Calculated properties

At the binary-encounter-Bethe (BEB) theory on G0W0 levels//ωB97X-D3(BJ) level, gaseous SiH2(OMe)2 (name: dimethoxysilane) (remark: not checked against measurements) shows an electron energy at the peak of the ionization cross section of 80 eV. According to binary-encounter-Bethe (BEB) theory on G0W0 levels//ωB97X-D3(BJ), gaseous Si(NH2)(NMe2) (name: amido(dimethylamido)silicon) (remark: not checked against measurements) has an electron energy at the peak of the ionization cross section of 70 eV. At the binary-encounter-Bethe (BEB) theory on G0W0 levels//ωB97X-D3(BJ) level, gaseous BCl2(NH2) (name: aminodichloroborane) (remark: not checked against measurements) shows an electron energy at the peak of the ionization cross section of 72 eV. According to binary-encounter-Bethe (BEB) theory on G0W0 levels//ωB97X-D3(BJ), gaseous Hthd (name: 2,2,6,6-tetramethyl-3,5-heptanedione (enol)) (remark: not checked against measurements) has an electron energy at the peak of the ionization cross section of 77 eV. At the binary-encounter-Bethe (BEB) theory on G0W0 levels//ωB97X-D3(BJ) level, gaseous Pb(OH)3 (name: trihydroxolead) (remark: not checked against measurements; too low, as an outer core shell is left out) shows an electron energy at the peak of the ionization cross section of 82 eV. At the binary-encounter-Bethe (BEB) theory on G0W0 levels//ωB97X-D3(BJ) level, gaseous SnHI2 (name: hydridodiiodotin) (remark: not checked against measurements) shows an electron energy at the peak of the ionization cross section of 51 eV. According to binary-encounter-Bethe (BEB) theory on G0W0 levels//ωB97X-D3(BJ), gaseous Cp (name: cyclopentadienyl radical) (remark: not checked against measurements) has an electron energy at the peak of the ionization cross section of 72 eV. According to binary-encounter-Bethe (BEB) theory on G0W0 levels//ωB97X-D3(BJ), gaseous BH(OiPr) (name: hydrido(isopropoxo)boron) (remark: not checked against measurements) has an electron energy at the peak of the ionization cross section of 76 eV. At the binary-encounter-Bethe (BEB) theory on G0W0 levels//ωB97X-D3(BJ) level, gaseous Ge(NMe2) (name: (dimethylamido)germanium) (remark: not checked against measurements) shows an electron energy at the peak of the ionization cross section of 64 eV. According to binary-encounter-Bethe (BEB) theory on G0W0 levels//ωB97X-D3(BJ), gaseous SH(NEtMe) (name: (ethylmethylamido)hydridosulfur) (remark: not checked against measurements) has an electron energy at the peak of the ionization cross section of 71 eV. According to binary-encounter-Bethe (BEB) theory on G0W0 levels//ωB97X-D3(BJ), gaseous SiHF2I (name: difluoroiodosilane) (remark: not checked against measurements) has an electron energy at the peak of the ionization cross section of 74 eV. According to binary-encounter-Bethe (BEB) theory on G0W0 levels//ωB97X-D3(BJ), gaseous O2 (name: oxygen) (remark: not checked against measurements) has an electron energy at the peak of the ionization cross section of 108 eV. At the binary-encounter-Bethe (BEB) theory on G0W0 levels//ωB97X-D3(BJ) level, gaseous GaF2(OH) (name: difluoro(hydroxo)gallium) (remark: not checked against measurements) shows an electron energy at the peak of the ionization cross section of 113 eV. At the binary-encounter-Bethe (BEB) theory on G0W0 levels//ωB97X-D3(BJ) level, gaseous GeCl(OEt) (name: chloro(ethoxo)germanium) (remark: not checked against measurements) shows an electron energy at the peak of the ionization cross section of 71 eV. At the binary-encounter-Bethe (BEB) theory on G0W0 levels//ωB97X-D3(BJ) level, gaseous B(NMe3) (name: (trimethylamine)boron) (remark: not checked against measurements) shows an electron energy at the peak of the ionization cross section of 67 eV. At the binary-encounter-Bethe (BEB) theory on G0W0 levels//ωB97X-D3(BJ) level, gaseous tBuCOOH (name: pivalic acid) (remark: not checked against measurements) shows an electron energy at the peak of the ionization cross section of 81 eV. At the binary-encounter-Bethe (BEB) theory on G0W0 levels//ωB97X-D3(BJ) level, gaseous ClF4 (name: chlorine tetrafluoride) (remark: not checked against measurements) shows an electron energy at the peak of the ionization cross section of 112 eV. According to binary-encounter-Bethe (BEB) theory on Hartree-Fock orbitals with an ωB97M-V threshold, gaseous BMe3(OMe2) (name: (dimethyl ether)trimethylboron) (remark: not checked against measurements) has an electron energy at the peak of the ionization cross section of 76 eV. According to binary-encounter-Bethe (BEB) theory on G0W0 levels//ωB97X-D3(BJ), gaseous GeCl2Br2 (name: dibromodichlorogermane) (remark: not checked against measurements) has an electron energy at the peak of the ionization cross section of 64 eV. At the binary-encounter-Bethe (BEB) theory on G0W0 levels//ωB97X-D3(BJ) level, gaseous SeH(iPr) (name: hydrido(isopropyl)selenium) (remark: not checked against measurements) shows an electron energy at the peak of the ionization cross section of 66 eV. At the binary-encounter-Bethe (BEB) theory on G0W0 levels//ωB97X-D3(BJ) level, gaseous GaMe2(NHtBu) (name: (tert-butylamido)dimethylgallium) (remark: not checked against measurements) shows an electron energy at the peak of the ionization cross section of 74 eV. At the binary-encounter-Bethe (BEB) theory on G0W0 levels//ωB97X-D3(BJ) level, gaseous InMe2(vinyl) (name: dimethyl(vinyl)indium) (remark: not checked against measurements) shows an electron energy at the peak of the ionization cross section of 72 eV. According to binary-encounter-Bethe (BEB) theory on G0W0 levels//ωB97X-D3(BJ), gaseous GeMe3(OH) (name: hydroxytrimethylgermane) (remark: not checked against measurements) has an electron energy at the peak of the ionization cross section of 73 eV. According to binary-encounter-Bethe (BEB) theory on G0W0 levels//ωB97X-D3(BJ), gaseous SiMe3(NHtBu) (name: (tert-butylamino)trimethylsilane) (remark: not checked against measurements) has an electron energy at the peak of the ionization cross section of 71 eV.